DFT results

Substitutional sodium on the gallium site in β-Ga<sub>2</sub>O<sub>3</sub> [C2/m, No. 12] (Ga site, CN = 6 (O), d<sub>avg</sub> = 2.00 Å, M = 1 μB (q = +1), 0 μB (q = 0)) was studied in r2SCAN (remark: the spin is unsure; this method missed its lab check), where its charge-state transition level (0/+1) referenced to the VBM equals 0.18 eV and its charge-state transition level (0/+1) under the CBM equals 2.84 eV.
Within B3LYP-D4/C-PCM, the third transition state in the aqueous cleavage of the Si-O bond of Si(OH)3-OB(OH)2 (a cluster model of borosilicate glass) by HF with HCl (3 further explicit waters, etchant at 1 mol/L, its parts already together, associative path; at this point: Si-O breaks) is found to have a length of the Si–O bond to the leaving group of 2.234 Å and a magnitude of the imaginary frequency ν‡ of 121 cm⁻¹.